Computed values

The (100) surface of Zr3Cd (Pm-3m) was studied in DFT (r2SCAN), where its surface energy γ equals 1.65 J/m2.
Cr1 Sb1 Te1 (No. 14) was studied in r²SCAN+rVV10, where its V/N equals 25.0 Å³/atom.
Be4 N3 Ni2 (No. 164) was studied in DFT (PBE), where its E_form equals -0.60 eV atom⁻¹.
Within DFT (r2SCAN), Cr5 Na4 O10 (No. 12) is found to have a theoretical energy gap of 0.00 eV.
Ba2CeTiO6 (Fm-3m) was studied in DFT (r2SCAN), where its theoretical direct band gap equals 2.47 eV.
Cl6 Na1 V1 W1 (No. 149) was studied in r²SCAN+U, where its density equals 3.39 g cm⁻³ and its energy above the lowest-energy combination of other phases equals 26 meV/atom.
Ag1 B1 K2 S3 (No. 15) was studied in r²SCAN+rVV10, where its density equals 2.69 g cm⁻³, its energy above the lowest-energy combination of other phases equals 57 meV/atom and its cohesive energy of the solid equals 3.82 eV atom⁻¹.
Within r²SCAN+rVV10, Cs3 O18 Sb5 Zn4 (No. 190) is found to have a net magnetic moment μ of 0.00 μ_B/atom.
Within DFT (r2SCAN), B1 F1 K1 O4 P1 (No. 9) is found to have a V/N of 11.7 Å³/atom.
Within DFT (PBE), B2 H1 Li1 O4 (No. 7) is found to have an E_form of -2.09 eV atom⁻¹.
Within r²SCAN+rVV10 with independent particles and HSE06's gap, at long wavelengths, Hf7 N4 O8 (No. 1) (gap: HSE06, wavelength: 589, thickness: 500) is found to have an index of refraction n(λ → ∞) at the independent-particle level of 2.30 and an independent-particle birefringence Δn in the long-wavelength limit of 0.030.
The (100) surface of Cu2ZnO4 (Fd-3m) was studied in learned potential, on a structure that it relaxed and DFT didn't, where its E_ads(H) (MLIP relaxation and energy) equals -2.45 eV, its MLIP adsorption energy of OH (MLIP-relaxed structure) equals 0.96 eV and its MLIP adsorption energy of OOH (MLIP-relaxed structure) equals 4.16 eV.
Within DFT (PBE), TiFe (Pm-3m) is found to have a modulus of rigidity of 99 GPa and a Young's modulus (Y) of 253 GPa.
Lu1 Pt3 (No. 194) was studied in DFT (PBE), where its net magnetic moment μ equals 0.00 μ_B/atom.
Within DFT (r2SCAN), Ba1 Be1 Mn1 P2 (No. 131) is found to have an E_form of -0.91 eV atom⁻¹.
Al1 Li1 Mg2 Se4 (No. 82) was studied in HSEsol, where its E_form equals -1.31 eV atom⁻¹.
Within DFT (r2SCAN), Ir2 P2 Y1 (No. 129) is found to have a density of 11.08 g cm⁻³, a cohesive energy of the solid of 6.12 eV atom⁻¹ and a total DOS at the Fermi energy of 0.31 per eV per atom.
As1 Eu1 Ni1 (No. 194) was studied in DFT (r2SCAN), where its modulus of rigidity equals 42 GPa and its Young's modulus (Y) equals 107 GPa.
Na2 O3 Pb1 (No. 12) was studied in DFT (r2SCAN), where its incompressibility equals 78 GPa.
Within DFT (PBE), BaAl2S4 (Cccm) is found to have a density of 2.89 g cm⁻³, an energy above the lowest-energy combination of other phases of -61 meV/atom and a cohesive energy of the solid of 4.51 eV atom⁻¹.
In3 Pd4 Tb1 (No. 229) was studied in DFT (PBE), where its density equals 10.13 g cm⁻³, its energy above the lowest-energy combination of other phases equals 68 meV/atom and its total DOS at the Fermi energy equals 0.48 per eV per atom.
Within DFT (r2SCAN), CsCl-type CsBr (No. 221) is found to have a V/N of 40.4 Å³/atom.
LiNbSiO5 (Cc) was studied in DFT (r2SCAN), where its E_form equals -2.87 eV atom⁻¹.
Within DFT (r2SCAN), PaIrSn (F-43m) is found to have a density of 12.55 g cm⁻³, an energy above the lowest-energy combination of other phases of 0 meV/atom and a cohesive energy of the solid of 6.35 eV atom⁻¹.
Within hybrid DFT (HSE06), In1 Li1 O6 Si2 (No. 15) is found to have a theoretical energy gap of 5.69 eV.
Ag1 Rb1 Se3 Zn2 (No. 131) was studied in DFT (r2SCAN), where its net magnetic moment μ equals 0.00 μ_B/atom.
Cd2 Lu1 Nb1 O6 (No. 146) was studied in r²SCANh, where its theoretical energy gap equals 3.70 eV.
Ca2FeO3Br (I4mm) was studied in r²SCAN+rVV10, where its density equals 3.91 g cm⁻³ and its cohesive energy of the solid equals 5.24 eV atom⁻¹.
Within DFT (r2SCAN), Cu1 F4 K1 (No. 36) is found to have a V/N of 13.9 Å³/atom.
CsW2Cl7 (P42/mmc) was studied in r²SCAN+U, where its maximum magnetic moment on an individual atom equals 1.93 μ_B, its spontaneous magnetization equals 0.00 T and its energy of the lowest non-ferromagnetic order relative to the ferromagnetic state equals -48.4 meV per magnetic atom.
Gd1 Pt1 Si2 (No. 71) was studied in DFT (r2SCAN), where its maximum magnetic moment on an individual atom equals 7.10 μ_B, its spontaneous magnetization equals 0.00 T, its magnitude of the spin polarization at the Fermi level equals 0.0 % and its energy of the lowest non-ferromagnetic order relative to the ferromagnetic state equals -7 meV per magnetic atom.
Within r²SCAN+U, Gd2 Mo2 O7 (No. 88) is found to have a V/N of 12.7 Å³/atom.